optPBE-vdW predicts that CGa2Mo2 [P63/mmc] has a density of states within about 0.2 eV of the Fermi level of 0.439 states/eV per atom.
SCAN predicts that GaHfNi [P-62m] (+3% uniaxial strain along [0001], other dimensions held) has a density of states within about 0.2 eV of the Fermi level of 0.366 states/eV per atom.
r²SCAN+rVV10 predicts that Cu2LiY2 [P4/mbm] (at 2 GPa) (remark: doubtful) has a density of states within about 0.2 eV of the Fermi level of 0.772 states/eV per atom.
DFT (PBEsol) predicts that Mo2Ir3Zn [P4/mmm] has a density of states within about 0.2 eV of the Fermi level of 0.545 states/eV per atom.
DFT-LDA predicts that NbSn [R-3m] has a density of states within about 0.2 eV of the Fermi level of 0.874 states/eV per atom and a mean Fermi velocity of 4.598 10⁵ m/s.
HSE06 hybrid DFT predicts that AsBiGaLa [C2221] (remark: doubtful: the k-mesh, or the interpolation on it, may be too coarse) has a density of states within about 0.2 eV of the Fermi level of 0.018 states/eV per atom.
r2SCAN meta-GGA gives Cu3Lu2Y [P4/mmm] a density of states within about 0.2 eV of the Fermi level of 0.493 states/eV per atom.
N12 predicts that FeIrNb4Ta2 [Pm] (on the lattice of Ta2V4FeIr) has a density of states within about 0.2 eV of the Fermi level of 0.719 states/eV per atom.
HSE06 hybrid DFT predicts that Al4NbZr [F-43m] has a density of states within about 0.2 eV of the Fermi level of 0.281 states/eV per atom.
rMS-RPBEl predicts that NiTaMo4 [Cmmm] has a density of states within about 0.2 eV of the Fermi level of 1.083 states/eV per atom.
DFT-LDA predicts that AuBa4Pt2Zn [P-6m2] (+2.4% biaxial strain in the (11-20) plane) has a density of states within about 0.2 eV of the Fermi level of 0.749 states/eV per atom.
DFT (PBEsol) gives Cu2GaPdSc4 [R-3m] (+1% biaxial strain in the (11-20) plane) a density of states within about 0.2 eV of the Fermi level of 0.749 states/eV per atom, an energy relative to the unstrained cell of 1.721 meV/atom and a mean in-plane stress, positive in tension of 1.703 GPa.
DFT (PBEsol) predicts that CrNb5 [Cmmm] (+1% biaxial strain in the (001) plane) has a density of states within about 0.2 eV of the Fermi level of 1.283 states/eV per atom, an energy relative to the unstrained cell of 2.334 meV/atom and a mean in-plane stress, positive in tension of 2.553 GPa.
HSE06 hybrid DFT gives SrBa2YTe4 [P2/m] (on the lattice of SrCa2YTe4) a density of states within about 0.2 eV of the Fermi level of 0.237 states/eV per atom, a shear modulus (Hill average) of 29.25 GPa, a Young's modulus (Hill average) of 77.02 GPa, a Poisson's ratio (Hill average) of 0.317, a longitudinal speed of sound in a polycrystal of 4.200 km/s and a transverse speed of sound in a polycrystal of 2.176 km/s.
SG4 predicts that Mg2PbTi [P4/mmm] (on the lattice of Mg2TiHg) has a density of states within about 0.2 eV of the Fermi level of 0.607 states/eV per atom, a mean Fermi velocity of 3.849 10⁵ m/s, a shear modulus (Hill average) of 54.44 GPa, a Young's modulus (Hill average) of 135.6 GPa, an elastic constant C11 of 147.3 GPa and an elastic constant C12 of 77.69 GPa.
BEEF-vdW predicts that MgCu4P2 [R-3m] (+2% uniaxial strain along [11-20]) has a density of states within about 0.2 eV of the Fermi level of 0.137 states/eV per atom.
TM gives AgF2 [Cmce] (+0.5% biaxial strain in the (010) plane) a density of states within about 0.2 eV of the Fermi level of 0.560 states/eV per atom.
r2SCAN meta-GGA gives N2Zn3 [Fmmm] (-3.6% uniaxial strain along [001]) a density of states within about 0.2 eV of the Fermi level of 0.049 states/eV per atom and a uniaxial stress, positive in tension of -11.91 GPa.
r2SCAN meta-GGA predicts that GaNiPtRh [F-43m] (+2.25% biaxial strain in the (110) plane, other dimensions held) has a density of states within about 0.2 eV of the Fermi level of 0.799 states/eV per atom, a mean Fermi velocity of 2.194 10⁵ m/s, a spin polarisation near the Fermi level of -77.52 %, a largest spin moment on one atom of 1.001 μB, an orbital moment of the most magnetic element of 0.061 μB and an energy relative to the unstrained cell of 13.12 meV/atom.
DFT (PBEsol) predicts that AgAuGa4Pt2 [Pm] (+2% biaxial strain in the (010) plane, other dimensions held) has a density of states within about 0.2 eV of the Fermi level of 0.269 states/eV per atom and a mean in-plane stress, positive in tension of 5.181 GPa.
DFT-LDA predicts that Al4Ru5Ti [P4/mmm] (at 5 GPa) has a density of states within about 0.2 eV of the Fermi level of 0.751 states/eV per atom.
BLYP gives C4TiV5 [P4/m] a density of states within about 0.2 eV of the Fermi level of 0.542 states/eV per atom.
vdW-DF-C09 gives GaNi6Zr [P4/mmm] a density of states within about 0.2 eV of the Fermi level of 0.821 states/eV per atom.
LAK predicts that Ag8Pd [P-3m1] has a density of states within about 0.2 eV of the Fermi level of 0.274 states/eV per atom.